Calculations on 4H-SiC:Zn (P63mc, [Zn] = 1.3×10²¹ cm⁻³, 2.78% of C sites) (periodic array of neutral dopants, site beside 4 Si (hexagonal), at the undoped r2SCAN lattice, site symmetry 3m, no spin-orbit coupling) with HSE06 on r2SCAN geometries (remark: not checked against measurements; another form is close in energy, and other methods may prefer it) yield a net magnetic moment per dopant of 1.99 Bohr magnetons, a site-projected magnetic moment of Zn of 0.38 Bohr magnetons and a mag. moment on the atoms bonded to Zn of 0.45 Bohr magnetons.

With LAK on r2SCAN geometries, we obtain for O-doped AlP (F-43m, 6.25% of P sites substituted, 1.5×10²¹ cm⁻³) (periodic array of neutral dopants, at the undoped r2SCAN lattice, site symmetry 3m, no spin-orbit coupling) (remark: not checked against measurements) a net magnetic moment per dopant of 1 Bohr magnetons, a site-projected magnetic moment of O of 0.07 Bohr magnetons and a mag. moment on the atoms bonded to O of 0.19 Bohr magnetons.